1. isolated Cr⁰–Te⁰ atom pair, lowest state found, referenced to the free atoms: scalar-relativistic LDA (remark: not checked against measurements) two-body interaction energy at 2.2 Å separation -2.968 eV
2. the reaction HCOOH* → HCO* + OH* on Rh(111) precovered with 6.0 Cl per nm², 1.01 nm² cell: optB88-vdW//rev-vdW-DF2 (remark: the same calculation in rev-vdW-DF2 missed its lab check on clean surfaces' barriers; the barrier may be too high, as the path starts above the reactants' lowest state) forward barrier Ea,fwd, referenced to the adsorbed reactant 1.10 eV, reverse activation barrier from the separately adsorbed products 0.55 eV, Ea,app (from the gas-phase reactant) 0.32 eV, ΔETS relative to the clean surface (gas-phase reference for both) 0.59 eV
3. H2S adsorbed on bare Mo(110), coverage 0.89 per nm², reacted: split into S (on Mo) and 2 × H (on Mo), 2 S-H bonds opened: vdW-DF2 (remark: the same calculation in r2SCAN+rVV10 missed its lab check; other products may be lower) reactive adsorption energy E_ads vs. gas-phase adsorbate (more negative = stronger binding) -3.70 eV
4. polar orthorhombic ZrO2 (space group Pca2_1) with 12.5% of the cations replaced by La and 6.25% of the anions replaced by F, zero pressure, one Zr28La4O60F4 SQS: DFT-r2SCAN (remark: not checked against measurements) mean optical dielectric constant 4.80
5. gas-phase reaction [Lu(NEtMe)3]2 → 2 Lu(NEtMe)3: a collision-limit estimate on r2SCAN-D4//PBE0-D3(BJ) (remark: not checked against measurements) log10 k∞ (s⁻¹), upper bound, 200 °C -6.7, log10 k∞ (s⁻¹), upper bound, 300 °C -2.0, log10 k∞ (s⁻¹), upper bound, 400 °C 1.3
6. tetragonal Lu-Pd-Pb compound Lu2Pd2Pb [P4/mbm], r2SCAN-relaxed structure: r2SCAN + spin-orbit coupling Sharvin conductance per unit area through the (001) plane 0.521 ×10¹⁵ S/m², Sharvin conductance per unit area through the (100) plane 0.377 ×10¹⁵ S/m², Sharvin conductance per unit area through the (110) plane 0.373 ×10¹⁵ S/m², Sharvin conductance per unit area through the (101) plane 0.546 ×10¹⁵ S/m², Sharvin conductance per unit area through the (111) plane 0.544 ×10¹⁵ S/m²
7. S substituting for Al at the coincidence interface of Al3Sc(111) with two sheets of graphene, 1 solute per 0.87 nm², 3:16 surface-cell coincidence, twist 30°, graphene strain 1.8% and 1.8%: r2SCAN+rVV10 (remark: not checked against measurements; an idealized interface, with no sites tried inside the graphene) min E_seg vs. substitutional solute in bulk Al3Sc (E_seg < 0: segregation favored) -1.84 eV
8. one N atom replacing one O atom in amorphous In-Ga-Zn oxide (In:Ga:Zn atomic ratio 2:3:1), O site, originally CN = 3 with r(O–Ga) = 1.85, 2.02 Å and r(O–In) = 2.09 Å, EC − EF = 0, w.r.t. ½N2 and ½O2: HISS (remark: a learned potential made the glass; not checked against measurements, and a related check on crystals missed; a single hole may be bound too weakly; one site in one model) defect formation energy, q = 0 4.65 eV
9. freestanding (110)-oriented cubic Fm-3m ZrO2 thin film with a thickness of 7 cation layers, bare surfaces, constrained to its original symmetry: one-shot HSE06 on r2SCAN+rVV10 orbitals and geometries (remark: not checked against measurements; keeps its phase only while its symmetry is held; the k-mesh can miss a band edge) electron affinity (EA) based on the bulk conduction band edge, averaged over the top and bottom surfaces 1.25 eV
10. low-density amorphous InGaZnO4 (5.24 g/cm³), O atom (bonded to 2 Ga and 1 Zn; 2.81 Å from the defect) at interstitial H (charge -1; as H on metal; nearest metals Ga at 1.6 Å, Zn at 3.1 Å, Zn at 3.2 Å, Ga at 3.2 Å and Zn at 3.3 Å): HSE06 on r2SCAN geometries (remark: such values missed their lab check; a learned potential made the glass; usually not the lowest form at this charge) ¹⁷O quadrupole coupling constant (C_Q) 5.84 MHz
11. wet-etch step in which HF and H3O⁺ in water jointly break the Y-O bond of the Y2O3 cluster model Y(OH)2(H2O)-OY(OH)2(H2O), 1 M pre-complexed etchant, +3 explicit H2O, new metal-ligand bond forms first: PBE0-D3(BJ)/SMD//B3LYP-D4 (remark: this method missed its lab check; in ωB97M-V/SMD it lies below a neighboring minimum, so is no barrier from that side; includes the metal's uptake of water; the metal may hold too few waters; forms with a further bridge, which can be much lower, were left out) Gibbs energy ΔG of the Y–O bond-breaking transition state TS3 at 25 °C referenced to infinitely separated reactants -141.1 kJ mol⁻¹
12. α-cristobalite SiO2(101) with 4.9 single silanols per nm², N atom (in C4H12NSi; bonded to 2 C and Si; accepting an H bond from O) of the adsorbed product of the step O-H* + SiH2(NEt2)2 → O-SiH2(NEt2)* + HNEt2, coverage 0.61 per nm²: PBEsol ΔSCF on r2SCAN+rVV10 geometries (remark: not checked against measurements; the product may have lower forms) core-level N 1s binding-energy shift (relative to N bonded to 2 C and Si in gaseous SiH2(NEt2)2) 0.88 eV
13. the gas-phase reaction Bi(NEtMe)3 + H2O → Bi(NEtMe)2(OH) + HNEtMe: PBE0-D3(BJ) modulus of the imaginary harmonic frequency of the transition structure 894 cm^-1, internuclear distance of the partially broken O-H bond in the activated complex 1.260 angstrom, internuclear distance of the partially broken Bi-N bond in the activated complex 2.314 angstrom, TS N-H bond distance (bond being made) 1.227 angstrom, TS Bi-O bond distance (bond being made) 2.601 angstrom
14. tetragonal copper dialuminide [I4/mcm], interstitial hydrogen diffusion, fastest diffusion direction [001], 1 bar H2, dilute limit assumed, tunneling and compound formation neglected: r2SCAN + harmonic transition-state theory (remark: not checked against measurements; in at least one functional the barrier is too small to resolve; rough, as the barrier is comparable to kT) log10 permeability in atoms/(m·s) at 100 °C 12.4, log10 permeability in atoms/(m·s) at 400 °C 15.1, log10 permeability in atoms/(m·s) at 800 °C 16.4
15. fluorinated monoclinic ZrO2(-111), with 18.0 F per nm², reaction Zr* + 4 F* + 3 H2(g) → Zr vacancy + ZrH3F(g) + 3 HF(g) at a top Zr atom (originally bonded to already come out onto the surface, 6.4 Å from its site, and has 6 F), in a rebuilt form of the surface, 1.33 nm² cell: r2SCAN+rVV10 (remark: this method missed its lab check on which materials etch; the surface has many rebuilt forms, and lower ones may exist; the surface is metastable, as it has a lower form) overall reaction energy per removed atom 9.63 eV
16. gaseous B(OSiMe3)3: PBE0-D3(BJ) permanent dipole moment 0.01 D, HOMO energy level -8.01 eV, computed ΔE_HOMO-LUMO 7.66 eV, zero-point vibrational energy (ZPVE) 925.7 kJ mol⁻¹, molar entropy under standard conditions of pressure, 298 K 721 J/(mol K), harmonic frequency of the strongest IR band 1385 cm^-1
17. gaseous YCl2(AsH3), name: (arsine)dichloroyttrium: ωB97M-V//ωB97X-D3(BJ) (remark: not checked against measurements) adiabatic ionisation energy 5.58 eV
18. OH-covered bixbyite-type In2O3(111) with 3.4 nm⁻² bridge-bonded OH, after one-for-one Cl-for-OH exchange of 2.3 OH nm⁻², reaction OH(surface) + HCl(g) → Cl(surface) + H2O(g), lateral cell area of 1.78 nm²: RPBE//r2SCAN+rVV10 (remark: not checked against measurements) mean energy change of the reaction on going from zero to this coverage -0.74 eV, incremental reaction energy, averaged from 1.1 per nm² up to this coverage -0.61 eV
19. cubic tungsten [Im-3m], Si randomly substituted for W, 6.0 for every 100 atomic sites of the perfect crystal: DFT-PBEsol ρ 18.9 g/cm³, relative volume difference from the pristine crystal with the same number of sites (uncertain by 0.5 percentage points or more) -1.1 %
20. an O vacancy with added H near the interface of amorphous Al2O3 on amorphous InGa3Zn2O8, 5.2 Å into the amorphous Al2O3 from interface 1: HISS (remark: one site in one model; shallow levels aren't counted; the passivant doesn't stay bonded at the defect) thermodynamically stable charge state with EF at the valence band maximum of amorphous InGa3Zn2O8 3 e, thermodynamically stable charge state for EF at the a-InGa3Zn2O8 CBM 1 e
21. NiAl(110) with 1.1 Cl per nm² on the terrace, etch step *AlCl + *Cl → AlCl2(g) (the Al is an adatom, and takes Cl from the terrace), lateral cell area of 0.92 nm²: r2SCAN+rVV10 ΔE_ZPE for the activation barrier -0.01 eV
22. gas-phase ion-pair formation e⁻ + SiCpCl2 → SiCpCl⁺ + Cl⁻ + e⁻: PBE0-D3(BJ)//ωB97X-D3(BJ) (remark: not checked against measurements) thermodynamic energy threshold E_thr at 0 K 7.01 eV
23. bare Ru(0001), ordered monolayer of the thiol C12H10S (R-SH → RS* + ½ H2, R = biphenyl-4-yl), 3.17 molecules per nm², 1 per cell: r2SCAN+rVV10 on rev-vdW-DF2 geometries (remark: not checked against measurements) SAM formation energy per molecule vs the unfunctionalized surface and gas-phase precursor (negative if exothermic) -3.03 eV, work function Φ of the uncoated substrate 5.17 eV
24. SiF adsorbed on Si-terminated tetragonal WSi2(112), simulation cell of 1.24 nm² in the surface plane: rev-vdW-DF2 work function Φ at 0.8 nm⁻² 4.75 eV, layer-averaged Bader charge of the adsorbates at a surface density of 0.8 nm⁻² -0.06 e, work function Φ at 9.6 nm⁻² 6.31 eV, layer-averaged Bader charge of the adsorbates at a surface density of 9.6 nm⁻² 0.01 e, work function Φ at 10.5 nm⁻² 6.40 eV
25. gaseous IrCp(C2H4)(CO), name: carbonyl(cyclopentadienyl)(ethylene)iridium: ωB97X-D3(BJ) ZPE 4.061 eV
26. Mg-doped m-Hf0.5Zr0.5O2 (P21/c), 6.25 cat% Mg, with 3.12% compensating O vacancies, on a (001) polar-phase template at -2% epitaxial strain, in its own energetically favored orientation, one Hf15Zr15Mg2O62 quasirandom configuration: r2SCAN+rVV10 volume/cation 33.59 Å³, σ∥ (mean in-plane stress, tensile positive) -9.0 GPa
27. amorphous InGaZnO_x (In/Ga/Zn molar ratio 2/1/3), In atom (bonded to 4 O at 2.03 to 2.20 Å), no defects, quench #2: DFT-r2SCAN (remark: such values missed their lab check, which had only other elements; a learned potential made the glass) C_Q(¹¹⁵In) 236 MHz, electric field gradient asymmetry parameter 0.68
28. cleavage of hydrogen from surface-bound Mo(OH)Cl4, with MoOCl4 and H both staying adsorbed, on tetragonal MoSi2(112) terminated by silicon: harmonic transition-state theory on rev-vdW-DF2 (remark: this method missed its lab check on barriers; the surface itself rearranges) log10 of the reverse rate coefficient in s⁻¹ per surface site at 300 °C, for unit coverages of the reacting species 2.7
29. amorphous Ga2O3, O atom (neighbours Ga at 1.88 Å (which has 5 O), Ga at 1.91 Å (5 O), Ga at 1.99 Å (5 O)), defect-free, quenched sample 1, 1 eV broadening, energy scale calibrated to ZnO's measured peak: r2SCAN with half a core hole (remark: not checked against measurements; a learned potential made the glass) peak absorption cross section at the oxygen K edge (1st peak out of 3) 0.96 Mb, O K-edge XANES peak height (absolute cross section, 2nd of 3 peaks) 0.79 Mb, O K-edge XAS peak height (absolute cross section, 3rd of 3 peaks) 1.19 Mb
30. RhOBr → RhO + Br (gas phase): r2SCAN-D4//ωB97X-D3(BJ) (remark: not checked against measurements) bond dissociation energy (BDE) at 0 K 3.03 eV
31. amorphous ternary oxide containing indium and zinc in a mole ratio of 1 to 3, O atom (neighbours In at 2.05 Å (which has 6 O), In at 2.08 Å (4 O), In at 2.16 Å (6 O); 2.49 Å from the defect) at an O vacancy holding two H (charge +1; as two H on metals; the missing O was bonded to 1 In and 3 Zn; nearest metals In at 1.9 Å, Zn at 2.1 Å, Zn at 2.2 Å, Zn at 2.4 Å and In at 3.3 Å): HSE06 on r2SCAN geometries (remark: a learned potential made the glass; the structure isn't a minimum in HSE06; this form is never the stable one in HSE06) ¹⁷O isotropic hyperfine coupling constant -14.2 MHz, smallest-magnitude ¹⁷O A-tensor principal component -4.2 MHz, intermediate-magnitude ¹⁷O A-tensor principal component -4.5 MHz, ¹⁷O hyperfine tensor eigenvalue of greatest magnitude -33.8 MHz
32. first transition state in the aqueous oxidation of the Si-Si bond of Si(SiH3)2(OH)-SiH3 (a cluster model of silicon) by H2O2, 3 further explicit waters, etchant at 1 mol/L, multistep oxidation; at this point: Si-O forms and H transfer: ωB97M-V/SMD//B3LYP-D4 Wiberg bond order between the central Si and the leaving Si 0.82, q_IAO(central Si) 0.64 e, q_IAO(leaving Si) 0.20 e, Wiberg bond order of the Si–O bond being formed 0.32